Simulation summary

Calculations on N on C's site next to O on C's site in 4H-SiC (space group P63mc) (4H polytype, charge 0, spin 1/2, on the hexagonal site of C and the quasi-cubic site of C, about Cs symmetry, nucleus: C with 4 Si at 1.86 to 1.89 Å, 4.46 Å from the atom with the most spin, mean of 2 alike) with HSE06 (remark: this charge is never the stable one) yield a ¹³C hyperfine A-tensor eigenvalue closest to zero of 14.9 MHz, an intermediate-magnitude principal value of the ¹³C hyperfine tensor of 14.9 MHz, a largest-magnitude principal value of the ¹³C hyperfine tensor of 17.0 MHz and a core-polarization contribution to the ¹³C isotropic hyperfine coupling constant of -0.28 MHz. Calculations on SiH2CH2CHCH2* → SiHCH2CHCH2* + H* on Co/Si-terminated CoSi2(110) with harmonic transition-state theory on RPBE//rev-vdW-DF2 (remark: the surface itself rearranges) yield a lg(k_rev/s⁻¹) at 300 °C, site-normalised, unit coverages of 9.8. With transition-state theory on rev-vdW-DF2//r2SCAN+rVV10, we obtain for HfCl4 adsorbed on a full inhibitor layer of trimethoxy(phenyl)silane (bound by SiPh(OMe)3 → SiC9H13O3* + ½ H2; 1.3 per nm²), less one molecule per cell, on bare W(110) (1.48 nm² cell) (remark: not checked against measurements; with estimated vibrations) an Arrhenius activation energy of molecular desorption at 250 °C of 2.70 eV, a log10 of the rate coefficient for molecular desorption in s⁻¹ at 150 °C of -13.8, a log10 of the rate coefficient for molecular desorption in s⁻¹ at 250 °C of -7.7 and a log10 of the rate coefficient for molecular desorption in s⁻¹ at 350 °C of -3.5. Calculations on an O atom (bonded to 2 In, 1 Ga and 1 Zn; 3.58 Å from the defect) at an O vacancy holding one H (charge -1; as H on metal; the missing O was bonded to 1 In and 2 Ga; nearest metals Ga at 1.4 Å, In at 1.9 Å, Ga at 2.1 Å, In at 3.4 Å and Ga at 3.5 Å) in amorphous oxide with a metal composition of In:Ga:Zn = 1:4:1 with HSE06 on r2SCAN geometries (remark: such values missed their lab check; a learned potential made the glass; metals trap two of the electrons, and in HSE06 such forms are almost never as stable as charge +1) yield an oxygen-17 quadrupolar coupling C_Q of -3.84 MHz.